{"compound": "InGaZnO4 in a low-density amorphous state at 5.24 g/cm³", "system": "O atom (neighbours Ga at 1.87 Å (which has 4 O), Zn at 1.90 Å (4 O), Zn at 1.91 Å (4 O)), undefected host, quenched structure no. 4, broadening width 1 eV, energies corrected to reproduce the experimental peak in ZnO", "method": "LAK with a full core hole on r²SCAN geometries", "remark": "not checked against measurements; a learned potential made the glass", "cross section at the 1st of 4 maxima in the O K-edge NEXAFS spectrum [Mb]": 0.91, "O K-edge XAS peak cross-section (peak 2 of 4) [Mb]": 0.95, "O K-edge XAS peak height (absolute cross section, 3rd of 4 peaks) [Mb]": 0.48, "O K-edge XAS peak cross-section (peak 4 of 4) [Mb]": 0.37}